Calculated properties

Q: What does DFT (r2SCAN) give for Zr6VTe2 (P-62m)?
A: The volume per atom is 21.8 Å^3/atom.

Q: What does DFT (r2SCAN) give for ordered K2ZnGe0.5Si0.5 (Amm2)?
A: The band gap pressure coefficient is -41.4 meV/GPa, the calculated derivative of the band gap with respect to ln V is 0.78 eV, the calculated logarithmic volume derivative of the minimum direct bandgap is 1.11 eV and the bulk modulus (K) is 18.7 GPa.

Q: What does DFT (r2SCAN) give for Pd7SnSe2 (I4/mmm)?
A: The Pd 4d contribution to N(EF) in states per eV per Pd atom is 0.50, the Sn 5s contribution to N(EF) in states per eV per Sn atom is 0.078, the Sn 5p contribution to N(EF) in states per eV per Sn atom is 0.55 and the Se 4p contribution to N(EF) in states per eV per Se atom is 0.65.

Task: estimate the hybrid DFT (HSE06) result for MoO3 (P6/mmm).
Answer: calculated VBM–CBM gap 0.89 eV
As measured, MoO3 (Pnma) has a band gap of 2.9 eV (direct).

Q: What does DFT (r2SCAN) give for Pd4Cu3In (I4/mmm)?
A: The optical dielectric constant (real part, 633 nm) is -8.4 and the imaginary permittivity ε″ at 633 nm is 18.

Task: estimate the DFT (r2SCAN) result for RhPd5In2 (Pbam).
Answer: unscreened Drude plasma energy 3.83 eV, lowest principal unscreened plasma frequency 3.57 eV, plasmonic figure of merit −ε′/ε″ at 633 nm 0.45, solar absorptance αs (opaque) 34 %, luminous transmittance T_lum for a 10 nm thin film 21 % and width of the photon-energy range with hyperbolic dispersion 0.00 eV

Task: estimate the DFT (r2SCAN) result for double perovskite NaSm2IrO6.
Answer: sodium electric field gradient (Vzz) 1.04 ×10²¹ V/m², quadrupole asymmetry parameter for sodium 0.43, absolute value of eQV_zz/h at the sodium nucleus 2.62 MHz and highest Na NQR frequency 1.35 MHz

Task: estimate the r²SCAN+rVV10 result for ZrNBr (R-3m).
Answer: shear modulus 25.9 GPa, Young's modulus (Y) 67.0 GPa, Poisson ratio 0.29, ρ 5.47 g/cc, bulk modulus (K) 40.9 GPa and universal anisotropy index A^U 4.7

Task: estimate the DFT (r2SCAN) result for Mg2Ag4Zn (Cmmm).
Answer: interband contribution to ε2 at 3 eV 5.3 and interband contribution to ε2 at 5 eV 2.7

Q: What does DFT (r2SCAN) give for MgMoO4·H2O (P-1)?
A: The magnesium electric field gradient (Vzz) is -0.196 ×10²¹ V/m², the quadrupole asymmetry parameter for magnesium is 0.77, the absolute value of eQV_zz/h at the magnesium nucleus is 0.943 MHz, the highest Mg NQR frequency is 0.259 MHz, the molybdenum electric field gradient (Vzz) is 1.46 ×10²¹ V/m² and the quadrupole asymmetry parameter for molybdenum is 0.33.

Q: What does hybrid DFT (HSE06) give for Na4CoCr3O8 (C2/m)?
A: The calculated VBM–CBM gap is 3.30 eV.

Q: What does DFT (r2SCAN) give for Li5CoN2Br (P4/mmm)?
A: The magnetic moment per atom is 0.00 μB/atom.

Task: estimate the DFT (r2SCAN) result for CaRu2Al10 (Cmcm).
Answer: calcium electric field gradient (Vzz) -0.35 ×10²¹ V/m², quadrupole asymmetry parameter for calcium 0.72, absolute value of eQV_zz/h at the calcium nucleus 0.350 MHz, highest Ca NQR frequency 0.071 MHz, ruthenium electric field gradient (Vzz) 3.23 ×10²¹ V/m² and quadrupole asymmetry parameter for ruthenium 0.53

Task: estimate the DFT (r2SCAN) result for Sc4AuGa3 (Pmm2).
Answer: mean Sc Bader volume 12.4 Å³, mean Au Bader volume 30.1 Å³ and mean Ga Bader volume 26.2 Å³

Q: What does r²SCAN+rVV10 give for CdIn2Po4 (I-4)?
A: The distance to the convex hull is 0.0 meV/atom, the cohesive energy per atom is 2.65 eV/atom, the ρ is 7.39 g/cc and the formation energy with SOC is -0.232 eV/atom.

Task: estimate the r²SCAN shifted to the HSE06 gap result for RbKCl2F8 (I-4).
Answer: refractive index n (λ → ∞) 1.64, ε∞ 2.70, n at 589 nm 1.67, optical anisotropy Δn in the long-wavelength limit 0.402, birefringence at 589 nm 0.434 and Abbe's number 33